First-principles data

formula; symmetry; case; method; total energy relative to the non-spin-polarised solution (per cell of 8 atoms) [eV]
TaSi2; P6_222, #180; unsupported nanowire of diameter 0.47 nm with its axis along [0001], made, 8-atom Ta3Si5 repeat unit, competing spin configuration, largest moment 0.04 μB, sum of moments 0.11 μB; r²SCAN; -0.003